formula & space group & theory & heat of formation [eV atom⁻¹] \\
\hline
PdNiSn2 & #99 & PBEsol & -0.29 \\